Sr$_{3}$Hf$_{3}$In$_{2}$C$_{2}$ (space group P-4m2) by PET-OMat-S (machine-learned potential) (remark: without LO-TO splitting) -> top optical phonon 588 cm⁻¹
AgCuO (space group Cmme) by PBEsol (remark: without LO-TO splitting) -> top optical phonon 677 cm⁻¹
BeZnS$_{2}$ (space group R3m) by PBEsol (remark: without LO-TO splitting) -> top optical phonon 574 cm⁻¹
GeSe, sheet, -1% biaxial strain in its plane by PET-OMat-S (machine-learned potential) (remark: doubtful: it relaxed to a cell whose proportions differ from the given one's by over 8%; without LO-TO splitting) -> top optical phonon 230 cm⁻¹
HfTe2, sheet, +2% biaxial strain in its plane by PET-OMat-S (machine-learned potential) (remark: without LO-TO splitting) -> top optical phonon 163 cm⁻¹
Bi$_{2}$OSI$_{2}$ (space group P-4m2) by PBE+D3(BJ) (remark: without LO-TO splitting) -> top optical phonon 331 cm⁻¹
Ta2CoCuSn2 (space group P3m1) by PET-OMat-S (machine-learned potential) (remark: without LO-TO splitting) -> top optical phonon 223 cm⁻¹
tetragonal perovskite lead titanate, +1% isotropic strain within the (001) plane by r2SCAN (remark: without LO-TO splitting) -> top optical phonon 720 cm⁻¹ [observed: unstrained PbTiO3 (tetragonal, P4mm): highest zone-centre phonon 794 cm⁻¹ (single crystal, A1(LO3) mode, Raman)]